Ti4MnBi2 (I4/mcm) by r²SCAN => rigidity modulus 54 GPa, Young's modulus 133 GPa